Calculated properties

According to r2SCAN-D4//ωB97X-D3(BJ), gaseous RhCl3 (name: rhodium trichloride) (remark: a ground state's spin is unsure) has an E(triplet) − E(singlet) of -0.24 eV and a singlet–quintet electronic energy gap (E$_{quintet}$ − E$_{singlet}$) of -0.02 eV.